DFT results

Q: What does HSE give for the point defect F_O in t-HfO2 (remark: this charge state isn't settled)?
A: The nearest-neighbor F-Hf distance (charge state +1) is 2.14 Å, the F displacement from the ideal lattice site, charge state +1 is 0.15 Å, the nearest-neighbor F-Hf distance (charge state -3) is 2.16 Å and the F displacement from the ideal lattice site, charge state -3 is 1.64 Å.